DFT results

* pristine ruthenium (0001) substrate, surface Ru atom (bonded to 9 Ru, and to S of the adsorbate; 0.1 Å above the adsorbate-free surface's top heavy atom; one of 3 alike) beside adsorbed atomic S, surface concentration Γ = 0.99 nm⁻²: r2SCAN on r2SCAN+rVV10 geometries ground-state QTAIM charge of Ru 0.07 e, Bader charge of Ru with the core hole (hole charge included) -0.23 e